Formula & Symmetry & Method & Threshold energy for direct absorption of 1 per micrometer [eV] & Calculated E_onset − Eg [eV] & Threshold energy for direct absorption of 10 per micrometer [eV] & Absorption coefficient at 589 nm from direct transitions [per μm] & Photovoltaic efficiency limit of a 0.5 μm film from direct optical transitions [%] \\
\hline
orthorhombic Ba2 Mn4 O11 Y2 & Cmmm, No. 65 & r2SCAN+U shifted to the HSE06 gap & 3.00 & 0.18 & 3.11 & 0.00 & 4.2 \\
orthorhombic Ge1 Li2 O4 Pb1 & Pmn21, No. 31 & r2SCAN shifted to the HSE06 gap + spin-orbit coupling & 4.09 & 0.03 & 4.22 & 0.00 & 0.0 \\